Computed values

Calculations on an unsupported 8-cation-layer ZrO2 (112) slab cleaved from the tetragonal P42/nmc phase (indexed on a 3.6 × 3.6 × 5.2 Å cell, bare) with r²SCAN+rVV10 (remark: not checked against measurements) yield an energy of the crystal that it was cut from relative to the bulk monoclinic (P21/c) phase of 60.9 meV per cation.
With r²SCAN+rVV10, we obtain for an unsupported 2-cation-layer HfO2 (101) slab cleaved from the tetragonal P42/nmc phase (indexed on a 3.6 × 3.6 × 5.2 Å cell, with 4 H2O taken up on each face per 45 Å² cell) (remark: not checked against measurements) an energy of the crystal that it was cut from relative to the bulk monoclinic (P21/c) phase of 127.8 meV per cation.